Computed values

formula; system; functional; remark; isotropic component of the aluminum-27 hyperfine interaction [MHz]; ²⁷Al dipolar hyperfine coupling b (A_∥ = a_iso + 2b) [MHz]
w-AlN; osmium on the aluminum site, charge -2, spin 3/2, about C3v symmetry, nucleus: Al with 4 N at 1.87 to 1.90 Å, 5.22 Å from the atom with the most spin, mean of 6 alike; HSE06; the isotropic part lacks core polarization; 3.09; 0.28
corundum (Al2O3); gold on the aluminum site, charge -1, spin 1/2, about C1 symmetry, nucleus: Al with 6 O at 1.84 to 2.01 Å, 2.86 Å from the atom with the most spin; HSE06; the isotropic part lacks core polarization; -6.00; 0.50